Within DFT (PBEsol), the (110) surface of LaB6 (space group Pm-3m) (5.8 Å film) is found to have an average distance from each atom to its closest neighbor of 1.869 Å, a film thickness measured between the outermost atomic centers of 4.645 Å and a minimum distance between any two atoms of 1.645 Å.